DFT results

HISS gives AgIn₂ZnZr₂ [P-6m2] (remark: doubtful: the cell and its end members may not have kept one structure) a mixing enthalpy with respect to P63/mmc ZrAgIn and P63/mmc ZrZnIn of -0.359 meV atom⁻¹.